Relaxed structures from a DFT study of a Ge vacancy near the interface of SiO2 on Si0.5Ge0.5(001) strained to Si

They can include metastable forms and reference structures, such as a clean host or a free molecule. Learned potentials proposed many of the starting structures, and made any amorphous part.

A periodic cell (Ge43H6O69Si89, charge -4), relaxed in r2SCAN:
207
Lattice="10.8886 0 0 0 10.8886 0 0.5626 0.159 30.5215" pbc="T T T"
O 2.882 8.171 0.077
O 8.413 2.671 0.207
Si 1.718 7.111 0.603
Si 3.94 9.318 0.646
Si 1.361 1.258 0.74
Si 4.404 4.145 0.656
Si 7.316 1.564 0.767
Si 7.526 7.367 0.79
Si 9.143 9.111 0.754
Si 9.461 3.773 0.871
Si 2.803 5.398 1.852
Ge 5.633 8.245 1.941
Ge 5.755 2.812 2.044
Si 8.332 5.484 1.989
Ge 0.15 8.251 1.958
Si 2.834 10.871 2.011
Si 8.29 10.818 2.101
Ge 0.115 2.616 2.19
Ge 4.252 1.393 3.345
Ge 4.216 6.763 3.293
Si 1.564 4.07 3.377
Ge 9.735 6.79 3.416
Si 1.521 9.54 3.432
Si 7.067 4.149 3.474
Si 6.913 9.547 3.477
Ge 9.62 1.249 3.572
Si 2.899 8.163 4.728
Si 2.927 2.772 4.756
Ge 0.194 5.376 4.83
Ge 5.576 5.406 4.811
Si 8.332 8.192 4.764
Si 8.338 2.76 4.855
Ge 0.171 10.791 4.926
Ge 5.56 10.881 4.859
Ge 1.606 1.382 6.19
Si 4.235 4.049 6.241
Si 9.693 4.049 6.249
Ge 1.603 6.79 6.206
Ge 7.006 6.807 6.186
Si 4.186 9.485 6.207
Ge 7 1.367 6.25
Si 9.639 9.454 6.265
Ge 0.216 2.736 7.631
Si 2.911 5.397 7.628
Si 8.309 5.383 7.581
Ge 0.176 8.14 7.634
Ge 5.622 8.196 7.606
Si 2.876 10.84 7.591
Si 8.323 10.827 7.637
Ge 5.61 2.729 7.663
Ge 4.232 1.278 9.033
Ge 9.693 1.337 9.014
Si 1.602 4.058 9.041
Si 7.009 4.078 9.037
Ge 9.641 6.735 9.003
Ge 4.237 6.807 9.034
Si 1.544 9.537 9.005
Si 6.999 9.497 9.056
Si 2.938 2.697 10.424
Si 8.374 2.741 10.408
Ge 11.04 5.359 10.403
Si 8.329 8.125 10.426
Si 2.9 8.254 10.405
Ge 5.624 5.405 10.45
Ge 5.604 10.782 10.495
Ge 11.048 10.819 10.458
Ge 1.497 6.873 11.713
Ge 1.625 1.292 11.842
Ge 7.033 1.354 11.802
Si 4.25 4.037 11.833
Si 9.638 9.461 11.833
Si 9.703 4.041 11.862
Ge 7.037 6.754 11.9
Si 4.243 9.44 11.965
Si 2.812 5.463 13.029
Ge 11.086 2.651 13.226
Ge 5.784 2.832 13.247
Si 8.264 10.755 13.203
Si 8.351 5.323 13.306
Ge 11.025 8.168 13.264
Ge 5.556 7.987 13.392
Si 2.95 10.868 13.355
Si 1.535 4.174 14.477
Ge 9.712 1.157 14.557
Ge 4.321 1.529 14.671
Ge 4.238 6.285 14.747
Ge 9.583 6.827 14.725
Si 1.606 9.411 14.679
Si 6.901 9.498 14.688
Si 6.955 4.249 14.836
Si 3.572 3.69 15.481
Si 8.427 2.682 15.87
Ge 11.098 5.428 15.999
Si 2.963 7.966 16.006
Si 11.133 10.784 16.025
Ge 5.611 10.944 16.142
Si 8.212 8.22 16.162
O 1.245 1.043 16.714
Si 10.115 3.647 17.192
Si 4.072 9.531 17.348
Si 7.348 1.227 17.352
Si 1.758 6.535 17.418
Si 9.447 9.787 17.391
Ge 6.718 6.995 17.668
Si 0.92 2.169 17.845
Si 3.403 3.957 17.766
O 8.428 0.101 17.898
H 3.022 10.414 17.941
O 2.775 5.433 18.1
O 2.33 2.84 18.364
O 4.846 3.878 18.528
H 9.604 4.095 18.506
O 6.794 2.071 18.656
O 1.005 7.25 18.682
O 9.938 9.036 18.785
Si 5.493 8.564 18.9
O 11.139 1.306 19.073
Si 6.204 3.434 19.296
Si 10.542 7.679 19.437
O 7.378 4.54 19.458
O 9.513 6.428 19.466
Si 7.88 6.126 19.595
O 5.965 9.892 19.827
O 4.777 7.586 20.072
Si 10.837 1.257 20.637
O 5.721 3.098 20.809
O 9.246 1.177 21.008
O 10.989 8.108 20.956
O 0.615 10.781 21.238
O 0.558 2.598 21.288
O 7.732 6.358 21.258
Si 5.604 10.417 21.296
O 4.575 0.774 21.358
O 3.171 2.946 21.567
Si 4.651 2.345 21.727
Si 4.567 7.686 21.656
O 1.546 4.976 21.923
Si 10.864 9.429 21.863
O 3.033 7.27 22.003
O 6.965 10.948 21.995
Si 8.544 0.255 22.144
Si 1.706 3.353 22.114
O 4.911 9.205 22.14
O 9.283 9.702 22.147
O 5.498 6.679 22.521
Si 7.01 6.126 22.667
Si 2.312 6.084 22.817
O 6.992 4.558 23.129
O 5.185 2.56 23.252
O 0.735 9.185 23.271
O 8.788 0.957 23.582
O 1.463 2.89 23.645
O 3.443 5.243 23.619
O 1.33 6.712 23.935
O 7.693 6.954 23.901
Si 6.199 3.511 24.077
H 1.957 3.31 24.357
Si 0.65 8.085 24.441
O 10.012 7.76 24.777
O 7.196 2.56 24.926
Si 8.107 1.224 25.01
Si 3.925 5.134 25.145
O 5.343 4.374 25.153
Si 8.578 7.219 25.221
O 7.212 10.814 25.442
O 2.762 4.232 25.835
O 4.06 6.597 25.804
O 1.367 8.646 25.76
O 9.324 1.483 26.041
O 8.751 5.823 26.041
O 7.957 8.367 26.194
O 5.447 8.853 26.212
H 2.856 10.604 26.328
Si 6.895 9.569 26.442
O 0.784 2.705 26.68
Si 4.557 7.677 26.908
Si 2.156 9.456 26.916
Si 2.061 3.584 27.143
Si 10.178 2.257 27.169
O 9.386 3.635 27.51
Si 9.001 5.214 27.525
O 3.255 8.411 27.531
O 3.159 2.637 27.845
O 5.324 4.172 27.909
O 6.934 10.184 27.939
O 5.426 6.848 28
O 1.111 9.994 28.019
O 1.649 4.799 28.105
O 5.413 1.461 28.229
O 10.22 6.053 28.207
O 7.623 5.382 28.339
O 10.372 1.199 28.376
Si 4.616 2.836 28.526
Si 6.037 5.468 28.611
Si 6.183 0.254 29.02
Si 0.611 5.556 29.096
Si 11.061 10.786 29.086
O 9.965 9.761 29.684
O 1.435 6.756 29.781
O 5.115 10.24 29.828
H 7.758 7.278 29.886
O 7.274 0.966 29.955
O 4.488 3.132 30.103
O 10.939 4.482 30.139
O 5.751 5.403 30.199
O 1.036 0.371 30.347
H 2.493 2.343 30.283

A periodic cell (Ge43H6O69Si89, charge -3, net moment 1 μB), relaxed in r2SCAN:
207
Lattice="10.8886 0 0 0 10.8886 0 0.5626 0.159 30.5215" pbc="T T T"
O 2.881 8.168 0.097
O 8.404 2.672 0.221
Si 4.406 4.146 0.645
Si 1.712 7.104 0.595
Si 3.942 9.323 0.639
Si 1.35 1.249 0.726
Si 7.308 1.558 0.764
Si 7.52 7.367 0.778
Si 9.145 9.111 0.75
Si 9.456 3.781 0.86
Si 2.806 5.399 1.852
Ge 5.632 8.242 1.94
Ge 5.747 2.809 2.043
Si 8.327 5.493 1.99
Ge 0.152 8.247 1.957
Si 2.829 10.875 2.008
Si 8.293 10.822 2.106
Ge 0.116 2.625 2.179
Ge 4.247 1.391 3.349
Ge 4.217 6.764 3.298
Si 1.559 4.079 3.377
Ge 9.733 6.793 3.416
Si 1.514 9.548 3.432
Si 7.057 4.155 3.469
Si 6.907 9.552 3.475
Ge 9.628 1.258 3.565
Si 2.897 8.171 4.733
Si 2.92 2.776 4.759
Ge 0.195 5.387 4.832
Ge 5.576 5.419 4.816
Si 8.33 8.197 4.768
Si 8.339 2.77 4.85
Ge 0.171 10.805 4.927
Ge 5.56 10.892 4.859
Ge 1.597 1.395 6.196
Ge 6.992 1.387 6.244
Si 4.219 4.071 6.234
Si 9.69 4.064 6.247
Ge 1.595 6.805 6.206
Ge 7.005 6.817 6.191
Si 4.185 9.501 6.206
Si 9.635 9.472 6.262
Ge 0.208 2.751 7.637
Si 2.898 5.412 7.632
Si 8.321 5.405 7.593
Ge 0.172 8.159 7.633
Ge 5.614 8.201 7.608
Si 2.877 10.859 7.597
Si 8.317 10.851 7.633
Ge 5.606 2.756 7.654
Ge 4.226 1.318 9.027
Ge 9.691 1.346 9.019
Si 7.012 4.094 9.032
Ge 4.235 6.805 9.038
Ge 9.658 6.758 9.022
Si 1.544 9.548 9.006
Si 6.991 9.516 9.041
Si 1.579 4.081 9.054
Si 2.924 2.727 10.429
Si 8.371 2.756 10.409
Ge 11.05 5.395 10.449
Si 2.894 8.246 10.401
Si 8.331 8.158 10.417
Ge 5.634 5.416 10.454
Ge 5.601 10.822 10.462
Ge 11.051 10.835 10.457
Ge 1.597 1.333 11.84
Ge 7.043 1.351 11.788
Si 4.245 4.062 11.836
Ge 1.549 6.867 11.778
Si 9.648 9.479 11.835
Si 9.669 4.072 11.875
Ge 7.015 6.813 11.884
Si 4.226 9.491 11.901
Si 2.936 5.519 13.131
Ge 11.083 2.711 13.23
Ge 5.705 2.755 13.222
Si 8.287 10.79 13.211
Si 8.315 5.391 13.306
Ge 5.545 8.095 13.335
Ge 11.022 8.17 13.269
Si 2.905 10.851 13.31
Si 1.588 4.191 14.467
Ge 9.701 1.23 14.565
Ge 4.3 1.398 14.662
Si 6.918 4.164 14.73
Ge 9.599 6.828 14.739
Si 1.574 9.439 14.682
Si 6.934 9.51 14.678
Ge 4.433 6.432 14.798
Si 3.498 3.442 15.528
Si 8.391 2.71 15.927
Ge 11.128 5.423 15.989
Si 2.975 8.021 15.991
Si 11.118 10.833 16.031
Si 8.221 8.22 16.16
Ge 5.632 10.902 16.153
O 1.24 1.072 16.736
Si 10.11 3.68 17.208
Si 7.326 1.217 17.381
Si 1.784 6.55 17.388
Si 4.062 9.55 17.375
Si 9.45 9.794 17.387
Ge 6.728 6.986 17.659
Si 3.391 3.924 17.78
O 8.42 0.097 17.9
Si 0.894 2.183 17.879
O 2.813 5.433 18.023
H 3.064 10.481 17.982
O 2.284 2.87 18.43
O 4.841 3.854 18.52
H 9.612 4.155 18.515
O 6.779 2.052 18.687
O 1.022 7.231 18.666
O 9.963 9.029 18.761
Si 5.486 8.544 18.898
O 11.098 1.305 19.081
Si 6.194 3.428 19.311
O 7.37 4.535 19.447
Si 10.56 7.671 19.424
O 9.518 6.43 19.455
Si 7.888 6.12 19.599
O 5.983 9.86 19.824
O 4.775 7.559 20.059
Si 10.822 1.245 20.652
O 5.704 3.115 20.822
O 11.006 8.102 20.939
O 9.233 1.156 21.021
O 0.614 10.771 21.236
O 4.595 0.765 21.335
O 0.547 2.585 21.297
O 7.74 6.344 21.257
Si 5.609 10.394 21.291
O 3.162 2.914 21.582
Si 4.56 7.665 21.645
Si 4.649 2.329 21.734
O 1.545 4.954 21.926
Si 10.873 9.414 21.861
O 3.028 7.245 21.989
O 6.965 10.907 22.009
Si 1.698 3.333 22.125
O 4.893 9.187 22.121
O 9.291 9.675 22.146
Si 8.543 0.223 22.157
O 5.498 6.662 22.506
Si 7.008 6.111 22.664
Si 2.311 6.065 22.816
O 6.991 4.543 23.124
O 5.191 2.535 23.256
O 0.745 9.165 23.266
O 8.791 0.927 23.592
O 3.447 5.228 23.617
O 1.451 2.875 23.657
O 1.335 6.696 23.937
O 7.684 6.943 23.897
Si 6.202 3.496 24.076
H 1.949 3.294 24.366
Si 0.65 8.068 24.438
O 10.009 7.743 24.765
O 7.205 2.551 24.926
Si 8.108 1.211 25.015
Si 3.929 5.122 25.142
O 5.346 4.36 25.152
Si 8.575 7.208 25.212
O 7.206 10.808 25.451
O 2.765 4.223 25.836
O 4.063 6.584 25.804
O 1.355 8.632 25.764
O 9.324 1.469 26.049
O 8.744 5.812 26.034
O 7.956 8.356 26.189
O 5.443 8.846 26.215
H 2.845 10.592 26.33
Si 6.894 9.556 26.44
O 0.784 2.699 26.686
Si 4.554 7.667 26.905
Si 2.149 9.441 26.915
Si 2.064 3.575 27.141
Si 10.178 2.251 27.169
O 9.386 3.628 27.514
Si 9 5.207 27.516
O 3.25 8.398 27.532
O 3.163 2.627 27.846
O 5.33 4.167 27.912
O 6.936 10.168 27.942
O 5.424 6.844 28.004
O 1.108 9.978 28.029
O 1.659 4.788 28.113
O 5.422 1.46 28.233
O 10.225 6.05 28.192
O 7.629 5.382 28.344
O 10.374 1.196 28.384
Si 4.618 2.833 28.523
Si 6.042 5.466 28.605
Si 6.187 0.246 29.012
Si 0.612 5.553 29.081
Si 11.055 10.776 29.082
O 9.952 9.755 29.683
O 1.43 6.754 29.778
O 5.113 10.24 29.825
H 7.767 7.284 29.871
O 7.277 0.947 29.961
O 4.481 3.131 30.103
O 10.93 4.488 30.133
O 5.758 5.401 30.198
H 2.484 2.321 30.257
O 1.017 0.349 30.362

A periodic cell (Ge43H6O69Si89, charge -1, net moment 1 μB), relaxed in r2SCAN:
207
Lattice="10.8886 0 0 0 10.8886 0 0.5626 0.159 30.5215" pbc="T T T"
O 2.883 8.156 0.123
O 8.401 2.663 0.24
Si 4.408 4.143 0.618
Si 1.708 7.084 0.577
Si 3.954 9.314 0.625
Si 1.333 1.228 0.701
Si 7.303 1.538 0.747
Si 9.154 9.094 0.737
Si 9.464 3.779 0.838
Si 7.517 7.34 0.753
Si 2.812 5.39 1.852
Ge 5.638 8.216 1.94
Ge 5.739 2.794 2.027
Si 8.329 5.488 1.993
Ge 0.157 8.227 1.954
Si 2.828 10.869 1.999
Si 8.298 10.815 2.102
Ge 0.127 2.626 2.168
Ge 4.244 1.383 3.344
Ge 4.22 6.745 3.298
Si 1.555 4.081 3.382
Ge 9.735 6.786 3.418
Si 1.51 9.541 3.426
Ge 9.644 1.251 3.55
Si 7.039 4.144 3.462
Si 6.902 9.547 3.472
Si 2.898 8.161 4.736
Si 8.343 2.75 4.845
Si 2.92 2.769 4.768
Ge 0.195 5.392 4.84
Ge 5.572 5.41 4.822
Si 8.331 8.188 4.783
Ge 0.171 10.8 4.928
Ge 5.557 10.893 4.857
Ge 1.59 1.39 6.195
Ge 6.991 1.379 6.245
Si 4.222 4.059 6.248
Si 9.688 4.06 6.239
Ge 1.591 6.804 6.213
Ge 6.989 6.814 6.19
Si 4.184 9.5 6.201
Si 9.639 9.471 6.272
Ge 0.205 2.747 7.634
Si 2.902 5.418 7.641
Si 8.309 5.4 7.584
Ge 0.173 8.154 7.65
Ge 5.612 8.205 7.612
Si 2.872 10.856 7.596
Si 8.32 10.854 7.646
Ge 5.608 2.731 7.675
Ge 4.228 1.278 9.046
Ge 9.695 1.351 9.029
Si 1.584 4.071 9.047
Si 7.01 4.09 9.039
Ge 9.641 6.745 9.012
Ge 4.232 6.823 9.048
Si 1.541 9.557 9.016
Si 6.99 9.513 9.052
Si 2.922 2.703 10.422
Si 8.374 2.759 10.42
Ge 5.633 5.427 10.446
Ge 11.033 5.375 10.42
Si 8.334 8.154 10.419
Si 2.896 8.269 10.42
Ge 5.598 10.785 10.506
Ge 11.049 10.839 10.471
Ge 1.482 6.9 11.717
Ge 7.043 1.35 11.788
Si 4.238 4.064 11.802
Si 9.635 9.486 11.84
Ge 1.61 1.319 11.856
Si 9.7 4.053 11.884
Ge 7.028 6.796 11.885
Si 4.224 9.459 11.989
Si 2.808 5.482 13.013
Ge 5.728 2.793 13.194
Si 8.258 10.778 13.219
Ge 11.084 2.672 13.258
Si 8.389 5.427 13.29
Ge 11.021 8.193 13.272
Ge 5.576 8.007 13.41
Si 2.935 10.905 13.375
Si 1.546 4.211 14.484
Ge 9.705 1.177 14.581
Ge 4.321 1.552 14.702
Si 7.072 4.107 14.671
Ge 4.209 6.324 14.727
Si 1.595 9.434 14.686
Si 6.906 9.521 14.716
Ge 9.607 6.871 14.766
Si 3.572 3.721 15.526
Si 8.437 2.672 15.965
Ge 11.111 5.445 16.024
Si 2.95 7.977 16.025
Si 11.139 10.81 16.062
Si 8.224 8.252 16.192
Ge 5.602 10.953 16.169
O 1.261 1.088 16.694
Si 10.138 3.674 17.238
Si 7.319 1.214 17.415
Si 4.058 9.54 17.358
Si 9.462 9.806 17.438
Si 1.759 6.552 17.455
Ge 6.746 7.001 17.666
Si 3.416 3.982 17.817
O 8.424 0.108 17.923
Si 0.935 2.171 17.874
H 2.988 10.412 17.93
O 2.784 5.456 18.122
O 2.345 2.853 18.368
O 4.872 3.899 18.524
H 9.632 4.134 18.546
O 6.763 2.052 18.702
O 1.004 7.281 18.693
O 9.94 9.048 18.816
Si 5.47 8.548 18.902
O 11.155 1.278 19.066
Si 6.208 3.439 19.332
O 7.406 4.523 19.424
O 9.516 6.44 19.46
Si 10.546 7.692 19.476
Si 7.897 6.103 19.604
O 5.978 9.87 19.792
O 4.776 7.561 20.054
Si 10.853 1.243 20.644
O 5.714 3.147 20.836
O 9.261 1.162 20.994
O 10.997 8.106 20.984
O 7.712 6.346 21.239
O 0.637 10.774 21.243
O 4.608 0.789 21.3
O 0.571 2.602 21.251
Si 5.616 10.415 21.267
O 3.172 2.936 21.569
Si 4.557 7.682 21.647
Si 4.654 2.345 21.737
O 1.549 4.973 21.908
Si 10.885 9.433 21.896
O 3.026 7.265 21.981
O 6.982 10.925 21.959
Si 8.554 0.251 22.142
Si 1.704 3.352 22.108
O 4.899 9.209 22.094
O 9.304 9.704 22.166
O 5.496 6.686 22.509
Si 7 6.117 22.665
Si 2.311 6.079 22.808
O 6.979 4.551 23.123
O 5.193 2.535 23.259
O 0.757 9.186 23.297
O 8.772 0.975 23.569
O 1.44 2.881 23.63
O 3.45 5.239 23.603
O 1.341 6.705 23.935
O 7.699 6.949 23.879
Si 6.197 3.503 24.083
H 1.936 3.29 24.347
Si 0.658 8.07 24.454
O 10.017 7.741 24.773
O 7.197 2.563 24.942
Si 8.098 1.22 25.004
Si 3.919 5.126 25.131
O 5.337 4.368 25.154
Si 8.579 7.207 25.203
O 7.204 10.806 25.426
O 2.754 4.216 25.815
O 4.043 6.583 25.809
O 1.358 8.617 25.789
O 9.316 1.457 26.045
O 8.736 5.806 26.024
O 7.952 8.352 26.178
O 5.439 8.843 26.198
H 2.834 10.599 26.345
Si 6.891 9.553 26.412
O 0.781 2.681 26.678
Si 4.552 7.668 26.897
Si 2.154 9.438 26.927
Si 2.06 3.564 27.117
Si 10.173 2.24 27.158
O 9.389 3.62 27.514
Si 8.997 5.198 27.5
O 3.263 8.405 27.549
O 3.159 2.62 27.83
O 5.329 4.161 27.909
O 6.933 10.164 27.92
O 5.428 6.844 27.996
O 1.659 4.775 28.098
O 1.115 9.963 28.056
O 5.42 1.458 28.242
O 10.218 6.044 28.187
O 7.633 5.373 28.345
O 10.367 1.188 28.384
Si 4.609 2.83 28.509
Si 6.044 5.464 28.585
Si 6.19 0.235 28.99
Si 0.612 5.543 29.053
Si 11.037 10.763 29.076
O 9.928 9.738 29.678
O 1.431 6.74 29.767
H 7.777 7.273 29.844
O 5.125 10.226 29.821
O 7.285 0.919 29.955
O 4.457 3.133 30.095
O 10.938 4.484 30.124
H 2.468 2.272 30.21
O 5.761 5.401 30.187
O 0.964 0.322 30.393

A periodic cell (Ge43H6O69Si89, charge -1, net moment 1 μB), relaxed in r2SCAN:
207
Lattice="10.8886 0 0 0 10.8886 0 0.5626 0.159 30.5215" pbc="T T T"
O 2.875 8.117 0.142
O 8.394 2.621 0.262
Si 4.392 4.132 0.641
Si 1.703 7.047 0.611
Si 3.942 9.282 0.64
Si 1.316 1.2 0.719
Si 9.142 9.07 0.743
Si 7.285 1.509 0.777
Si 7.509 7.307 0.769
Si 9.46 3.738 0.854
Si 2.803 5.359 1.897
Ge 5.713 2.762 2.047
Si 8.318 5.448 2.005
Ge 0.138 8.191 1.971
Ge 5.627 8.18 1.957
Si 2.801 10.824 2.016
Si 8.279 10.776 2.126
Ge 0.113 2.588 2.197
Ge 4.217 6.712 3.336
Ge 4.22 1.337 3.364
Si 1.542 4.033 3.419
Ge 9.719 6.741 3.438
Si 7.025 4.103 3.482
Si 1.492 9.496 3.452
Si 6.888 9.501 3.499
Ge 9.628 1.207 3.575
Si 2.895 2.705 4.808
Si 2.877 8.116 4.767
Si 8.31 8.132 4.812
Si 8.322 2.701 4.87
Ge 0.173 5.343 4.869
Ge 5.563 5.361 4.857
Ge 5.533 10.842 4.882
Ge 0.147 10.747 4.955
Ge 1.562 1.319 6.244
Ge 1.573 6.753 6.241
Ge 6.984 6.754 6.238
Si 4.162 9.448 6.236
Ge 6.969 1.326 6.269
Si 4.203 4.003 6.272
Si 9.668 4.002 6.272
Si 9.617 9.414 6.301
Si 8.304 5.334 7.641
Ge 5.579 8.137 7.644
Ge 0.168 2.678 7.679
Ge 5.587 2.678 7.702
Si 2.875 5.353 7.665
Ge 0.149 8.094 7.679
Si 2.847 10.784 7.652
Si 8.287 10.789 7.672
Ge 4.197 1.241 9.078
Ge 9.643 1.28 9.074
Si 1.556 4.01 9.076
Si 6.986 4.023 9.084
Ge 4.21 6.738 9.084
Ge 9.649 6.68 9.069
Si 1.519 9.461 9.074
Si 6.95 9.45 9.077
Si 8.287 8.075 10.435
Si 2.908 2.679 10.464
Si 8.309 2.67 10.483
Ge 11.032 5.291 10.49
Ge 5.608 5.351 10.501
Si 2.859 8.134 10.483
Ge 5.55 10.726 10.52
Ge 11.025 10.773 10.495
Si 9.602 9.395 11.831
Ge 1.588 1.281 11.854
Ge 6.925 1.289 11.862
Si 4.243 3.991 11.897
Si 9.643 3.986 11.915
Ge 1.545 6.707 11.865
Ge 7.019 6.708 11.937
Si 4.182 9.388 11.982
Ge 10.957 8.043 13.234
Si 8.225 10.707 13.187
Ge 11.068 2.635 13.253
Ge 5.66 2.736 13.349
Si 2.921 5.356 13.272
Si 2.882 10.824 13.34
Si 8.277 5.256 13.364
Ge 5.566 7.997 13.399
Ge 9.608 1.173 14.502
Si 1.553 4.036 14.612
Si 1.443 9.413 14.56
Si 6.894 9.474 14.705
Ge 4.217 1.374 14.774
Ge 9.612 6.695 14.756
Si 6.845 4.173 14.868
Ge 4.249 6.561 14.918
Si 8.374 2.658 15.861
Si 10.932 10.687 15.886
Si 2.805 8.174 15.964
Si 3.107 3.058 16.097
Ge 11.145 5.37 16.096
Si 8.234 8.152 16.091
Ge 5.631 10.888 16.19
O 1.101 0.821 16.617
Si 4.351 4.927 16.824
Si 10.089 3.562 17.188
Si 7.351 1.217 17.379
Si 1.865 6.593 17.375
Si 3.988 9.593 17.361
Si 9.402 9.727 17.382
O 2.403 2.699 17.589
Si 0.903 2.039 17.669
O 3.176 5.671 17.767
O 5.485 4.464 17.936
Ge 7.004 7.262 17.908
O 8.412 10.945 17.93
H 3.088 10.548 18.069
H 9.624 3.934 18.541
O 6.801 2.178 18.607
O 1.187 7.166 18.747
O 10.064 8.963 18.684
Si 5.381 8.613 18.908
O 0.484 1.342 19.079
Si 6.327 3.667 19.071
O 7.611 4.574 19.514
O 9.688 6.435 19.54
Si 10.724 7.688 19.451
Si 8.088 6.129 19.712
O 5.957 9.951 19.701
O 4.816 7.623 20.107
O 5.409 3.465 20.386
Si 10.914 1.356 20.619
O 9.306 1.242 20.905
O 11.156 8.226 20.921
O 4.67 0.984 21.055
Si 5.621 10.576 21.15
O 0.514 2.761 21.229
O 7.805 6.489 21.288
O 0.676 10.906 21.291
Si 4.63 2.551 21.458
O 3.1 3.007 21.515
Si 4.606 7.842 21.694
O 7.005 0.162 21.824
Si 10.914 9.525 21.847
O 1.575 5.121 21.884
Si 8.584 0.303 22.024
O 4.881 9.414 22.026
O 9.305 9.739 21.973
Si 1.669 3.492 22.076
O 3.091 7.4 22.051
O 5.601 6.923 22.583
Si 7.082 6.287 22.715
Si 2.349 6.191 22.818
O 5.322 2.72 22.917
O 7.032 4.716 23.13
O 0.671 9.263 23.297
O 8.815 0.914 23.503
O 1.388 3.034 23.598
O 3.474 5.313 23.591
Si 6.231 3.565 23.944
O 1.372 6.808 23.941
O 7.841 7.077 23.912
H 1.895 3.413 24.323
Si 0.706 8.175 24.479
O 7.195 2.548 24.752
Si 8.104 1.217 24.914
O 10.123 7.805 24.973
O 5.314 4.287 25.073
Si 3.936 5.116 25.116
Si 8.654 7.275 25.291
O 7.203 10.823 25.393
O 1.524 8.793 25.709
O 2.747 4.228 25.791
O 4.112 6.547 25.833
O 9.297 1.501 25.97
O 8.737 5.845 26.069
O 7.986 8.409 26.241
O 5.46 8.836 26.189
Si 6.892 9.59 26.412
O 0.777 2.671 26.641
H 2.959 10.688 26.561
Si 4.59 7.658 26.91
Si 2.231 9.487 26.98
Si 10.165 2.23 27.113
Si 2.046 3.566 27.09
O 9.398 3.614 27.497
Si 8.995 5.189 27.529
O 3.292 8.382 27.562
O 3.143 2.631 27.815
O 5.303 4.176 27.91
O 6.903 10.211 27.911
O 5.469 6.855 28.02
O 1.626 4.768 28.071
O 1.112 9.917 28.074
O 10.2 6.031 28.243
O 10.347 1.14 28.309
O 5.388 1.469 28.274
O 7.627 5.324 28.37
Si 4.581 2.845 28.517
Si 6.041 5.456 28.61
Si 6.157 0.24 29.011
Si 0.605 5.506 29.078
Si 11.017 10.744 29.062
O 9.912 9.725 29.683
O 1.438 6.686 29.8
O 5.105 10.203 29.831
H 7.767 7.242 29.86
O 7.258 0.902 29.981
O 4.418 3.152 30.098
O 10.944 4.422 30.133
O 5.75 5.388 30.21
H 2.484 2.249 30.254
O 0.93 0.344 30.371
